Simulation summary

Q: What does DFT (PBEsol) give for V at the (10-12)[1-210] symmetric tilt grain boundary of hcp Ru (one solute per 0.69 nm² of boundary area) (remark: only its sign in r2SCAN was checked against measurements)?
A: The Δ(2γ_int) per solute atom in the Rice-Wang model, solute at its most stable site on either fracture surface (negative = embrittling) is -0.05 eV.

Q: What does RPBE give for F in the W Σ17 (530)[001] symmetric tilt GB (bcc) (one solute per 0.88 nm² of boundary area) (remark: only its sign in r2SCAN was checked against measurements; a lower, rearranged form isn't counted)?
A: The Rice-Wang change in work of separation per solute atom, solute left in its as-cleaved position (negative if embrittling) is -3.14 eV.

Q: What does RPBE give for In in the Mo Σ17 (530)[001] symmetric tilt GB (bcc) (one solute per 0.87 nm² of boundary area) (remark: only its sign in r2SCAN was checked against measurements)?
A: The Δ(2γ_int) per solute atom in the Rice-Wang model, solute at its most stable site on either fracture surface (negative = embrittling) is -1.99 eV.